Formula & Case & Method & Remark & Forward barrier from the adsorbed state [eV] & ΔE$_{TS}$ (vs. separated reactants) [eV] & E$_{a}$,rev (from adsorbed products) [eV] \\
\hline
hydroxylated α-cristobalite SiO$_{2}$(101) (single silanols, 4.9 OH/nm²) & reaction Si-O-H* + SiMe3(NMe2) → Si-O-SiMe3* + HNMe2 (next cycle's ligand exchange; following O-H* + SiCl4 → O-SiCl3* + HCl and then O-SiCl3* + H2O → O-SiCl2(OH)* + HCl and then O-SiCl2(OH)* + H2O → O-SiCl(OH)2* + HCl and then O-SiCl(OH)2* + H2O → O-Si(OH)3* + HCl; the grafted Si is bonded to one O of the surface), 1.63 nm² cell & HSE06-D3(BJ)//r²SCAN+rVV10 with a CCSD(T) cluster correction & r2SCAN+rVV10 missed its lab check on barriers; a barrierless path may exist & 0.79 & -0.21 & 1.14 \\